We ran r2SCAN on HSE06 geometries on the B–B complex (B_N–B_N) in h-boron nitride (at the measured lattice, charge +1, spin 1/2, about Cs symmetry, nucleus: B with 3 N at 1.40 to 1.43 Å, 3.83 Å from the atom with the most spin) (remark: in a test radical the isotropic part was over 25% off the all-electron value) and found that its isotropic ¹¹B hyperfine coupling constant is -4.78 MHz and its ¹¹B anisotropic hyperfine constant b (A∥ = a + 2b) is 0.67 MHz.
We ran PBEsol on HSE06 geometries on the B–O complex (B_C–O_C) in diamond (carbon) (charge -2, spin 1/2, about C1 symmetry, nucleus: B with 1 O at 1.44 Å and 3 C at 1.57 to 1.61 Å, part of the defect, 2.77 Å from the atom with the most spin) and found that its isotropic ¹¹B hyperfine coupling constant is -1.67 MHz, its ¹¹B anisotropic hyperfine constant b (A∥ = a + 2b) is 0.96 MHz, its boron-11 quadrupole coupling constant (QCC) is 1.62 MHz and its site spin magnetisation (Voronoi-cell integration) is 0.000 electrons.
When the B–B complex (B_Al–B_Al) in AlN (aluminum nitride) (charge +1, spin 1/2, about C1 symmetry, nucleus: B with 4 N at 1.60 to 1.66 Å, part of the defect, 1.6 Å from the atom with the most spin) is calculated with r2SCAN on HSE06 geometries (remark: in a test radical the isotropic part was over 25% off the all-electron value), the isotropic ¹¹B hyperfine coupling constant is -26.4 MHz and the ¹¹B anisotropic hyperfine constant b (A∥ = a + 2b) is 2.38 MHz.